2H-molybdenum(IV) telluride [No. 194], B substituting for Mo by r2SCAN+rVV10 with HSE06 band edges (remark: a charge may not be stable; this method missed its lab check) -> donor level (0/1+) above Ev 0.10 eV, donor level (0/1+) below Ec 1.09 eV
In-Ga-Zn oxide (amorphous, 2:3:1 metal atomic ratio), O atom (bonded to 2 In and 1 Ga at 1.83 to 2.15 Å), pristine structure from quench run 5 by r²SCAN (remark: such values missed their lab check; a learned potential made the glass) -> nuclear quadrupole coupling constant C_Q of ¹⁷O 6.18 MHz, electric field gradient asymmetry parameter 0.12
zirconium trialuminide (ZrAl3) [No. 139], (001) face, D023 structure, 17.2 Å slab, relaxed in the 1×1 cell, cut between atomic planes 2.14 Å apart, with 1 Al per cell outermost on one side and 2 Al per cell on the other, on the side cut with 1 Al per cell outermost, for the Al atom 2.06 Å below the outermost atom by r²SCAN (remark: r2SCAN probably overstates the clean faces' magnetism) -> vertical shift from the bulk lattice site (positive towards the vacuum) 0.00 angstrom, in-plane displacement from the bulk position 0.00 angstrom, Bader effective charge Q -0.32 e, d_min(Al-Zr) 2.814 angstrom, atomic magnetic moment 0.00 Bohr magnetons
O vacancy near the interface of Al-doped HfO2/SiO2 on Si(001), 0.8 Å into the amorphous SiO2 from interface 2, the first interface of SiO2 with HfO2, total charge 0, reaction: Si-Si + H2 → Si-H + H-Si by HISS + transition-state theory with a kT/h prefactor (remark: one path at one site in one model; an end point may not be fully relaxed; may include a change elsewhere in the stack; more than one step, with one saddle converged; not checked against measurements) -> log10 of the ZPE-corrected forward rate constant in s⁻¹ at 125 °C -23.7, log10 of the ZPE-corrected forward rate constant in s⁻¹ at 400 °C -8.5
am-SiO2 with a surface OH concentration of 4.1 per nm², C atom (in C2H6NZr; bonded to 3 H and N; one of 2 alike) of the adsorbed product of the step O-H* + (O)2Zr(NMe2)2* → (O)3Zr(NMe2)* + HNMe2 (earlier: Zr(NMe2)4 binds at O-H and loses NMe2 as HNMe2, then the grafted group loses NMe2 as HNMe2 to another O-H), θ = 0.69 nm⁻² by PBEsol ΔSCF on r2SCAN+rVV10 geometries (remark: not checked against measurements; one small patch, and a learned potential made the glass; the surface is metastable, as it has a lower form; the product may have lower forms) -> ΔEB C 1s relative to Zr(NMe2)4 in the gas phase, C with 3 H and N neighbours, averaged over 8 atoms 0.56 eV
gas-phase ligand exchange between RuH3Cl and SiH4 to form RuH4 and SiH3Cl by ωB97X-D3(BJ) (remark: a species has a lower, rearranged form; a species is a high-lying singlet, not what would really form) -> ΔrS(298 K, 1 bar) -1.2 J/(mol K), ZPE correction to ΔH_rxn 1.9 kJ mol⁻¹
AlI3 adsorbate on the Al3Sc(111) slab with mixed Al–Sc termination and a pre-existing Cl adlayer of 8.6 atoms/nm², simulation cell of 1.16 nm² in the surface plane by r2SCAN+rVV10//rev-vdW-DF2 (remark: the same calculation in rev-vdW-DF2 missed its lab check on clean surfaces; it binds differently on the clean surface) -> ΔΔE_ads vs. clean surface (positive = weaker binding) 1.70 eV
hydroxyl-covered (0001) face of alpha-Al2O3 bearing 15.3 bridged OH groups per square nanometre, C atom (in C4H10AlO; bonded to 2 H, O and C) of the adsorbed product of the step O-AlEt2* + H2O2 → O-AlEt(OEt)* + H2O (earlier: AlEt3 monomer binds at O-H and loses Et as C2H6), θ = 0.73 nm⁻² by PBEsol ΔSCF on r2SCAN+rVV10 geometries (remark: not checked against measurements; the product may have lower forms) -> C 1s binding energy shift relative to C bonded to 3 H and C in gas-phase AlEt3 0.12 eV
bare tetragonal SrTiO3(001), TiO2-ended, ordered monolayer of the sulfonic acid C6H6O3S (R-SO3H → RSO3* + H*, R = phenyl, H* on a surface anion) by BEEF-vdW on rev-vdW-DF2 geometries (remark: not checked against measurements; a small difference, which magnifies errors) -> ΔE per added molecule (2.20 → 3.30 molecules/nm², ΔE < 0 favorable) -2.9 eV, ΔE per added molecule (3.30 → 4.95 molecules/nm², ΔE < 0 favorable) 0.6 eV
amorphous indium-gallium oxide (1:1 In:Ga), Ga atom (neighbours O at 1.86, 1.89, 1.97 and 2.16 Å; H at 1.65 Å; nearest metal In at 2.90 Å; 1.65 Å from the defect) at an O vacancy holding two H (charge 0; as two H on metals; the missing O was bonded to 2 In and 2 Ga; nearest metals Ga at 2.2 Å, Ga at 2.2 Å, In at 2.3 Å, In at 2.8 Å and In at 3.4 Å) by LAK ΔSCF on r2SCAN geometries (remark: not checked against measurements; a learned potential made the glass) -> gallium 2p core-level binding energy minus its mean value in the film without defects -0.29 eV
wurtzite aluminium nitride [No. 186], pair made of C substituting for N and Li substituting for Al, charge 0, spin 1/2, about Cs symmetry, nucleus: Li with 3 N at 1.89 to 2.00 Å, part of the defect, 3.36 Å from the atom with the most spin by PBEsol on HSE06 geometries (remark: this charge is never the stable one) -> contact hyperfine coupling to the lithium-7 nucleus 0.00 MHz, axial component b of the ⁷Li hyperfine tensor (A∥ = A_iso + 2b) 0.51 MHz, ⁷Li quadrupole coupling constant (QCC) -0.48 MHz, spin density integrated over the atom's Voronoi cell 0.000 electrons
wurtzite GaN with Mg on 12.5% of the cation sites and Mo on 4.17% of the cation sites, stress-free, one quasi-random Ga40Mg6Mo2N48 cell, uniform polarization reversal through the layered hexagonal structure by HSE06 on r2SCAN+rVV10 geometries (remark: not checked against measurements) -> energy barrier to polarisation reversal, ΔEb 336.5 meV per formula unit